orthorhombic ordered Cs0.75Li0.25Ge (Pnma, no. 62); HSE06 hybrid DFT; calculated Eg (direct): 1.60 eV; calculated band gap with SOC: 1.60 eV; crystal density: 4.03 g/cm^3; formation energy with respect to competing phases: -21 meV/atom